Computed values

Within r2SCAN+rVV10, a parallel-plate capacitor of wurtzite-type AlN(0001) with both Ag(111) plates grounded (8 cation planes thick, fcc Ag strained to fit the film, abrupt single-domain model, planes counted from the interface that the polarization points away from) (remark: not checked against measurements; the electrode is strained by up to 5.3%; an electrode reconstructed) is found to have an average cation Bader charge in cation layer 7 of 2.40 e and an average cation Bader charge in cation layer 8 of 2.26 e. Within r2SCAN+rVV10, a wurtzite-phase AlN(0001) film with top and bottom RhAl(110) electrodes shorted together (8 cation planes thick, CsCl-type RhAl strained to fit the film, abrupt single-domain model, planes counted from the interface that the polarization points away from) (remark: not checked against measurements; the electrode is strained by up to 6.4%) is found to have an average cation Bader charge in cation layer 7 of 2.40 e and an average cation Bader charge in cation layer 8 of 2.23 e. the short-circuited Zr(0001)/Pca2_1-Hf₀.₅Zr₀.₅O₂(001)/Zr(0001) heterostructure (8 cation planes thick, ordered alloy, hcp Zr strained to fit the film, abrupt single-domain model, polarization counted from cubic fluorite, planes counted from the interface that the polarization points away from) was studied in r2SCAN+rVV10 (remark: not checked against measurements; the electrode is strained by up to 6.6%; an electrode reconstructed), where its average cation Bader charge in cation layer 7 equals 2.66 e and its average cation Bader charge in cation layer 8 equals 2.00 e. a shorted capacitor of tetragonal (P4mm) PbTiO3 (001) between Rh(001) electrodes (17 cation planes thick, ending in TiO2, fcc Rh strained to fit the film, abrupt single-domain model, planes counted from the interface that the polarization points away from) was studied in r2SCAN+rVV10 (remark: not checked against measurements), where its average cation Bader charge in cation layer 7 equals 2.30 e, its average cation Bader charge in cation layer 8 equals 1.43 e, its average cation Bader charge in cation layer 9 equals 2.30 e, its average cation Bader charge in cation layer 10 equals 1.43 e, its average cation Bader charge in cation layer 11 equals 2.30 e and its average cation Bader charge in cation layer 12 equals 1.43 e. a shorted capacitor of wurtzite GaN (0001) between N-ended TaN(111) electrodes (8 cation planes thick, rock-salt TaN strained to fit the film, abrupt single-domain model, planes counted from the interface that the polarization points away from) was studied in r2SCAN+rVV10 (remark: not checked against measurements; an electrode reconstructed), where its average cation Bader charge in cation layer 7 equals 1.62 e and its average cation Bader charge in cation layer 8 equals 1.64 e. a capacitor at V = 0 (film: wurtzite AlN (0001), both electrodes: NiAl (001) with Al termination) (8 cation planes thick, CsCl-type NiAl strained to fit the film, abrupt single-domain model, planes counted from the interface that the polarization points away from) was studied in r2SCAN+rVV10 (remark: not checked against measurements; the electrode is strained by up to 6.0%), where its average cation Bader charge in cation layer 7 equals 2.39 e and its average cation Bader charge in cation layer 8 equals 2.13 e. Within r2SCAN+rVV10, a shorted capacitor of polar (Pca21) HfO2 (001) between Ta-ended TaC(111) electrodes (8 cation planes thick, rock-salt TaC strained to fit the film, abrupt single-domain model, polarization counted from cubic fluorite, planes counted from the interface that the polarization points away from) (remark: not checked against measurements) is found to have an average cation Bader charge in cation layer 7 of 2.65 e and an average cation Bader charge in cation layer 8 of 2.17 e. a capacitor at V = 0 (film: wurtzite Al₀.₇₅Y₀.₂₅N (0001), both electrodes: CoSi₂ (111) with Si termination) (8 cation planes thick, ordered alloy with zigzag chains of the rarer cation, fluorite-type CoSi2 strained to fit the film, abrupt single-domain model, planes counted from the interface that the polarization points away from) was studied in r2SCAN+rVV10 (remark: not checked against measurements; an electrode reconstructed), where its average cation Bader charge in cation layer 7 equals 2.28 e and its average cation Bader charge in cation layer 8 equals 2.19 e.